compound  system  theory  remark  E_bind(H) referenced to H interstitial 4.8 Å deep in GaN, EF at valence-band maximum of GaN, positive for binding [eV]
V_N–H pair near the SiO2/GaN heterointerface on the polar faces  interface 2 (SiO2 on N-polar GaN(000-1)), 5.9 Å into the GaN  HSE06  one site in one model; an unsure charge correction; the passivant doesn't stay bonded at the defect; its depth differs with its charge; not checked against measurements  0.28